Simulation summary

Q: What does Tersoff (force field) give for CSi7 (Cm, no. 8)?
A: The mixing enthalpy (reference states: Si and C, both in space group C2/m) is -29.05 meV per atom.